First-principles data

compound & system & method & remark & isotropic ¹¹⁵In hyperfine coupling [MHz] & principal ¹¹⁵In hyperfine value (smallest in size) [MHz] & principal ¹¹⁵In hyperfine value (middle in size) [MHz] & principal ¹¹⁵In hyperfine value (largest in size) [MHz] \\
\hline
non-crystalline In-Zn oxide of metal composition In:Zn = 2:1 & In atom (neighbours O at 2.09, 2.12, 2.19, 2.21, 2.26 and 2.52 Å; nearest metal Zn at 3.13 Å; 6.17 Å from the defect) at an O vacancy holding one H (charge 0; as H on metal; the missing O was bonded to 2 In and 2 Zn; nearest metals Zn at 1.8 Å, Zn at 2.1 Å, In at 2.5 Å, In at 2.8 Å and In at 3.1 Å) & LAK on r2SCAN geometries & not checked against measurements; a learned potential made the glass; it may ionize in a larger cell; the isotropic part lacks core polarization; this form is never the stable one in HSE06 & 59.8 & 58.4 & 58.6 & 62.6 \\
amorphous InGaZnO_x (In/Ga/Zn molar ratio 1/3/6) & In atom (neighbours O at 2.05, 2.09, 2.10, 2.18 and 2.24 Å; nearest metal Zn at 2.98 Å; 3.6 Å from the defect) at an O vacancy holding one H (charge 0; as H on metal; the missing O was bonded to 3 In and 1 Zn; nearest metals Zn at 2.3 Å, In at 2.3 Å, In at 2.3 Å, In at 2.6 Å and In at 3.0 Å) & LAK on r2SCAN geometries & not checked against measurements; a learned potential made the glass; it may ionize in a larger cell; the isotropic part lacks core polarization; this form is never the stable one in HSE06 & 87.0 & 85.0 & 86.0 & 89.0 \\